r2SCAN+rVV10 run on antipolar orthorhombic (Pbca) Hf0.5Zr0.5O2 with Ca on 3.12% of the cation sites and compensating vacancies on 1.56% of the O sites, clamped to the polar phase's (001) plane at +1% biaxial strain, in its own lowest orientation, one quasi-random Zr16Hf15CaO63 cell finished: effective coordination number of Ca = 6.0, mean bond length of Ca = 2.311 Å, effective coordination number of Hf = 6.7, mean bond length of Hf = 2.133 Å, effective coordination number of Zr = 6.7, mean bond length of Zr = 2.152 Å
r2SCAN+rVV10 run on ZrO2:Ca (Pca2₁, 3.12% cation-site substitution, 1.56% of O sites vacant for charge balance), clamped to the polar phase's (001) plane at +2% biaxial strain, in its own lowest orientation, one quasi-random Zr31CaO63 cell finished: effective coordination number of Ca = 5.9, mean bond length of Ca = 2.317 Å, effective coordination number of Zr = 6.5, mean bond length of Zr = 2.150 Å, effective coordination number of O = 3.3, mean bond length of O = 2.152 Å
r2SCAN+rVV10 run on Ca-doped tetragonal (P42/nmc) HfO2 with Ca on 3.12% of cation sites and compensating vacancies on 1.56% of O sites, clamped to the polar phase's (001) plane at -2% biaxial strain, in its own lowest orientation, one quasi-random Hf31CaO63 cell finished: effective coordination number of Ca = 6.7, mean bond length of Ca = 2.297 Å, effective coordination number of Hf = 6.8, mean bond length of Hf = 2.129 Å, effective coordination number of O = 3.4, mean bond length of O = 2.132 Å